First-principles data

Q: What does HSE06 on r2SCAN+rVV10 geometries give for an unsupported 6-cation-layer Hf0.5Zr0.5O2 (110) slab cleaved from the tetragonal P42/nmc phase (indexed on a 3.6 × 3.6 × 5.2 Å cell, Hf and Zr in alternate planes, with 1 HCl taken up on each face per 26 Å² cell) (remark: not checked against measurements; it may have no barrier to the lower form; only metastable)?
A: The surface energy γ (mean of both faces, relative to the crystal and free HCl at 0 K) is 0.8 J/m^2, the E_rel w.r.t. monoclinic P21/c bulk and HCl(g) at 0 K is 349.2 meV per cation and the binding energy per adsorbed HCl relative to the pristine film (negative for favorable binding) is -1.618 eV.

Q: What does HSE06 on r2SCAN geometries give for an O atom (bonded to 1 In, 1 Ga and 1 Zn at 1.84 to 2.07 Å) in low-density non-crystalline InGaZnO4 (mass density 5.53 g/cm³) (defect-free, quenched sample 8) (remark: such values missed their lab check; a learned potential made the glass)?
A: The ¹⁷O QCC (C_Q) is 5.60 MHz.

Q: What does scalar-relativistic PBE0 give for the isolated neutral Zn–Y diatomic system (lowest electronic state found, spin-unrestricted) (remark: unlike r2SCAN's)?
A: The net number of unpaired spins at a separation of 0.25 Å is 1, the net number of unpaired spins at a separation of 0.6 Å is 3, the net number of unpaired spins at a separation of 1.3 Å is 1, the net number of unpaired spins at a separation of 1.4 Å is 1 and the net number of unpaired spins at a separation of 2.6 Å is 1.

Task: estimate the ωB97M-V//r2SCAN+rVV10 result for H2 adsorbed on a full inhibitor layer of (dimethylamino)trimethylsilane (bound by SiMe3(NMe2) + H* → SiC3H9* + C2H7N; 2.7 per nm²) on amorphous Al2O3 surface with an OH density of 7.2 nm⁻² (1.11 nm² cell) (remark: r2SCAN+rVV10 missed its lab check on layers' densities and losses; one patch of a glass that a learned potential made; the slab has a lower form).
Answer: ΔE_ads for the molecularly adsorbed state (negative = stable) -0.13 eV

Q: What does transition-state theory on r2SCAN+rVV10 give for the reaction O-TaCl4* + H2O → O-TaCl3(OH)* + HCl (co-reactant's ligand exchange; following O-H* + TaCl5 → O-TaCl4* + HCl; the grafted Ta is bonded to one O and one OH of the surface) on silanol-terminated SiO2(101) in the α-cristobalite structure, α_OH = 4.9 OH/nm² (single silanols only) (1.63 nm² cell) (remark: this method missed its lab check on barriers; a lower path may exist; the products lie above the transition state)?
A: The log10(rate/s⁻¹) per free site from the gas at 1 Torr, 300 °C is 4.7, the log10(rate/s⁻¹) per free site from the gas at 1 Torr, 400 °C is 4.4, the lg(k/s⁻¹), adsorbed state → TS, at 100 °C is 0.8, the lg(k/s⁻¹), adsorbed state → TS, at 200 °C is 3.4, the lg(k/s⁻¹), adsorbed state → TS, at 300 °C is 5.1 and the lg(k/s⁻¹), adsorbed state → TS, at 400 °C is 6.3.

Q: What does r²SCAN give for wz-GaN with a cation-site B concentration of 4.17% ((0001) film at +2% biaxial strain, one quasi-random Ga46B2N48 cell, single domain) (remark: the same calculation in r2SCAN+rVV10 missed its lab check)?
A: The effective piezoelectric coefficient d33,f of a clamped film along the film normal is 2.51 pm/V.

Q: What does r2SCAN+rVV10//rev-vdW-DF2 give for the reaction Ti(N(CH3)2)2Cl2(g) + 11/6 [AlCl3]2(g) + 9/2 H2(g) → Al3Ti(s) + 2/3 AlCl3(g) + 2 CH3NCH2(g) + 11 HCl(g) (remark: this method missed its lab check, putting depositions too far uphill)?
A: The electronic energy change of the reaction, ΔE is 16.91 eV, the Gibbs free energy of reaction at 200 °C and 1 bar partial pressure of each gas is 12.17 eV, the Gibbs free energy of reaction at 300 °C and 1 bar partial pressure of each gas is 11.26 eV and the Gibbs free energy of reaction at 400 °C and 1 bar partial pressure of each gas is 10.37 eV.

Task: estimate the binary-encounter-Bethe (BEB) theory on Hartree-Fock orbitals with an ωB97M-V threshold result for gaseous GaBr2 (name: gallium dibromide) (remark: not checked against measurements).
Answer: total electron-impact ionization cross section at 10 eV 0.119 Å², total electron-impact ionization cross section at 12 eV 0.488 Å², total electron-impact ionization cross section at 15 eV 2.38 Å², total electron-impact ionization cross section at 20 eV 5.25 Å², total electron-impact ionization cross section at 30 eV 8.45 Å² and total electron-impact ionization cross section at 50 eV 10.6 Å²

Task: estimate the r2SCAN on HSE06 geometries result for La on Zr's site in monoclinic ZrO2 [P21/c] (charge 0, spin 1/2, about C1 symmetry, nucleus: O with 1 O at 2.10 Å and 4 Zr at 2.21 to 2.47 Å, 2.1 Å from the atom with the most spin) (remark: a lower, rearranged state exists).
Answer: oxygen-17 quadrupole coupling constant (QCC) -6.65 MHz and site spin magnetisation (Voronoi-cell integration) 0.432 electrons

Task: estimate the PBEsol (partly with r2SCAN force constants) + T-matrix and Boltzmann transport result for a H interstitial (H_i) in zinc blende GeSi (ordered model, charge -1, no free-carrier scattering) (remark: the same calculation in r2SCAN missed its lab check on dopants that give free carriers; from a small supercell, whose images affect the defect strongly; the real, disordered material conducts heat much less well).
Answer: lattice contribution to the thermal conductivity at 300 K with 1 × 10¹⁷ defects per cm³ 109 W/m·K, κ_L at 300 K with 1 × 10¹⁸ defects/cm³ 108 W/m·K, κ_L at 300 K with 1 × 10¹⁹ defects/cm³ 100 W/m·K, phonon thermal conductivity at 300 K and a defect density of 1 × 10²⁰ cm⁻³ 69.2 W/m·K and 300 K lattice thermal conductivity at a defect density of 1E21 cm-3 31.8 W/m·K

Q: What does DD-RSH-CAM give for a substitutional Re impurity at the Ta site (Re_Ta) in B-tantalum pentoxide [C2/c] (remark: spin-orbit coupling matters here, and is left out; less sure for a partly filled d or f shell; a charge may not be stable)?
A: The (-2/-3) defect level above the top of the valence band is 5.28 eV and the (-2/-3) defect level below the bottom of the conduction band is 0.37 eV.

Task: estimate the r2SCAN-D4//ωB97X-D3(BJ) result for the exchange reaction AlCl3(g) + Al(C2H5)3(g) → Al(C2H5)Cl2(g) + Al(C2H5)2Cl(g) (remark: not checked against measurements).
Answer: enthalpy of reaction at 298 K -38.0 kJ mol⁻¹

Q: What does HSE06 + Boltzmann transport with a constant mean free path give for Cu2YSi2 [I4/mmm] (r2SCAN structure) (remark: the same calculation in r2SCAN missed its lab check)?
A: The apparent carrier concentration from the magnitude of the mean Hall coefficient at 295 K is 1.84 ×10²² cm⁻³ and the μ_H/λ at 295 K (mean free path λ in nm) is 2.06 cm²/(V s).

Task: estimate the ωB97M-V/SMD//B3LYP-D4 result for the first transition state in the aqueous cleavage of the Hf-O bond of Hf(OH)3-OHf(OH)3 (a cluster model of HfO2) by HF2⁻ (3 further explicit waters, etchant at 1 mol/L, a path on which the metal first binds the new group; at this point: Hf-F forms).
Answer: WBI of the Hf–O bond to the leaving group 0.93, IAO charge on the central Hf atom 1.83 e, IAO charge on the leaving O -0.85 e and Wiberg bond order (WBO) of the forming hafnium–fluorine bond 0.07

Task: estimate the HSE06 result for a substitutional B impurity at the O site (B_O) in monoclinic hafnium oxide [P2_1/c] (on the 4e site with 3 Hf + 1 O neighbours at a mean 2.19 Å) (remark: a charge may not be stable; the host's gap may be too narrow).
Answer: (+1/0) defect level above the top of the valence band 4.50 eV, (+1/0) defect level below the bottom of the conduction band 1.19 eV, (0/-1) defect level above the top of the valence band 4.53 eV and (0/-1) defect level below the bottom of the conduction band 1.16 eV

Q: What does r2SCAN+rVV10//rev-vdW-DF2 give for the reaction Al(C2H5)3Cl* → Al(C2H5)3* + Cl* on Al-terminated γ-TiAl(110) (remark: this method puts whole depositions too far uphill; the slab's lower magnetic state isn't used)?
A: The reaction energy at infinite separation of the adsorbed species is -0.13 eV.

Task: estimate the CCSD(T)//ωB97X-D3(BJ) result for the S⁻ + MoF3⁺ ion-pair channel of gas-phase MoSF3 under electron impact (remark: not checked against measurements; some of this molecule's thresholds have a large triples correction).
Answer: thermochemical threshold at 0 K 11.39 eV

Q: What does RPBE//r2SCAN+rVV10 give for the reaction SnH4(g) → SnH3* + H* (dissociative adsorption) at neighbouring atoms of two dimers in one row (bare Si and bare Si) on clean Si(001)-2×1 (2.36 nm² cell) (remark: not checked against measurements)?
A: The precursor-state adsorption energy before reaction (negative = bound) is -0.12 eV.

Q: What does r2SCAN+rVV10 give for Sr-substituted Pbca HfO2 (antipolar orthorhombic), Sr/(all cations) = 3.12%, compensating O vacancy site fraction = 1.56% (clamped to the polar phase's (001) plane at -3% biaxial strain, in its own lowest orientation, one quasi-random Hf31SrO63 cell)?
A: The mean Sr charge state from Bader partitioning, positive for electron loss is 1.59 e, the mean Hf charge state from Bader partitioning, positive for electron loss is 2.72 e and the mean O charge state from Bader partitioning, positive for electron loss is -1.36 e.

Task: estimate the r²SCAN result for a substitutional Ga impurity at the Hf site (Ga_Hf) in hafnium silicate [I4_1/amd].
Answer: minimum Ga–O interatomic distance in charge state -3 2.29 angstrom and gallium displacement from the lattice site in the -3 charge state 0.00 angstrom

Q: What does HSE06 on r2SCAN+rVV10 geometries give for an isolated MgO(100) slab of 6 cation planes built from the B1 (Fm-3m) phase (bare) (remark: not checked against measurements; the k-mesh can miss a band edge)?
A: The IP (average of both sides) is 6.09 eV, the electron affinity averaged over both surfaces is 1.08 eV and the theoretical band gap E_g (counting any surface states) is 5.0 eV.

Q: What does r2SCAN+rVV10 give for polar orthorhombic (Pca21) HfO2 with In on 18.8% of the cation sites and compensating vacancies on 4.69% of the O sites (stress-free, one quasi-random Hf26In6O61 cell, single domain, axis 1 the long one and 3 along the polarization as counted from fluorite) (remark: not checked against measurements)?
A: The C11 is 338 GPa, the C22 is 382 GPa, the C33 is 394 GPa, the C23 is 133 GPa, the C13 is 106 GPa and the C12 is 130 GPa.

Task: estimate the LAK ΔSCF on r2SCAN geometries result for the mean line of the regular Ta atoms inside the electrode in a stack of TaC(001)/m-HfO2(001)/TaC(001) MIM structure (remark: one small model of the interface).
Answer: Ta 4f binding energy relative to gas-phase TaF5 (solid referenced to the Fermi level, gas to the vacuum level) -11.84 eV

Task: estimate the r2SCAN with a full core hole result for the mean spectrum of 32 random O atoms in a-InGaZnO (In:Ga:Zn = 2:1:1) (defect-free, 1 eV broadening, energy scale calibrated to ZnO's measured peak) (remark: such values missed their lab check; a learned potential made the glass).
Answer: rising-edge energy at 0.25 Mb in the O K-edge absorption spectrum 531.66 eV, center of mass of the O K-edge XAS spectrum between 528 and 548 eV 538.42 eV, energy position of peak 1 of 2 in the O K-edge X-ray absorption near-edge structure 533.6 eV and O K-edge XAS peak position (peak 2 of 2) 537.8 eV